{"formula": "Mg3Cu2Zn2P4", "sg": "P-3m1", "xc": "HSE06 hybrid DFT", "DOS within ~0.4 eV of EF [states/eV per atom]": 0.021}
{"formula": "Nb2VWC3", "sg": "R3m", "case": "neutral W antisite on the vanadium site (W_V), 28-atom simulation cell", "xc": "N12", "DOS within ~0.4 eV of EF [states/eV per atom]": 0.408}
{"formula": "Sr2Ir2O7", "sg": "Fd-3m", "case": "neutral Ir vacancy (V_Ir), 44-atom simulation cell", "xc": "r2SCAN meta-GGA", "remark": "doubtful: the cells may be in different spin or electronic states, so their differences needn't come from the stated change", "DOS within ~0.4 eV of EF [states/eV per atom]": 0.453, "spin polarization near the Fermi level [%]": 35.57, "total spin moment ms of the cell [μB]": 5.085, "largest atomic spin magnetic moment [μB]": 0.848}
{"formula": "CaCuZnAl", "sg": "R3m", "case": "neutral Al vacancy (V_Al), 32-atom simulation cell", "xc": "MGGAC", "DOS within ~0.4 eV of EF [states/eV per atom]": 0.400}
{"formula": "PtNiCu2", "sg": "I-4m2", "xc": "DFT (PBEsol)", "remark": "doubtful: a missing or small moment may come from starting with too little spin, or none", "DOS within ~0.4 eV of EF [states/eV per atom]": 1.224}
{"formula": "β-Cr2N", "sg": "P-31m", "case": "As substituting for N (site 1 of 2), 16.7% As", "xc": "rev-vdW-DF2", "DOS within ~0.4 eV of EF [states/eV per atom]": 1.005}
{"formula": "La2PtCu3Al4", "sg": "C222", "xc": "HSE06 hybrid DFT", "DOS within ~0.4 eV of EF [states/eV per atom]": 0.534}
{"formula": "1T-HfTe2", "sg": "P-3m1", "case": "Zr substituting for Hf, 1 in 9", "xc": "SOGGA", "DOS within ~0.4 eV of EF [states/eV per atom]": 0.283}
{"formula": "Sc4RhPdGa2", "sg": "R-3m", "case": "neutral Ga antisite on the Sc site (Ga_Sc) (next to 4 Ga, 1 Pd and 3 Rh), 32-atom simulation cell", "xc": "HISS", "DOS within ~0.4 eV of EF [states/eV per atom]": 0.435}
{"formula": "Nb2PtSi2", "sg": "C2/m", "case": "Au at the Pt position (Au_Pt), substituted fraction x = 1/6", "xc": "r2SCAN meta-GGA", "DOS within ~0.4 eV of EF [states/eV per atom]": 0.405}
{"formula": "FeCo2Ga", "sg": "Fm-3m", "xc": "DFT-LDA", "DOS within ~0.4 eV of EF [states/eV per atom]": 0.753, "spin polarization near the Fermi level [%]": -37.40, "largest atomic spin magnetic moment [μB]": 2.659}
{"formula": "Fe2GaSi", "sg": "P4/mmm", "case": "Zn at the Si position (Zn_Si), substituted fraction x = 1/8", "xc": "r2SCAN meta-GGA", "remark": "doubtful: the cells may be in different spin or electronic states, so their differences needn't come from the stated change", "DOS within ~0.4 eV of EF [states/eV per atom]": 0.602, "spin polarization near the Fermi level [%]": -24.24, "total spin moment ms of the cell [μB]": 4.562, "largest atomic spin magnetic moment [μB]": 1.171}